First-principles data

With r²SCAN+U+rVV10, we obtain for CoHgCl₄ in P4̄2c, no. 112 a mean Bader charge on mercury atoms of 0.90 e, a mean Bader charge on cobalt atoms of 1.23 e and a mean Bader charge on chlorine atoms of -0.53 e.

Calculations on SnPdRu₂Sc₄ in R3̄m, no. 166 with r2SCAN yield a DOS(EF) (with SOC) of 0.51 per eV per atom.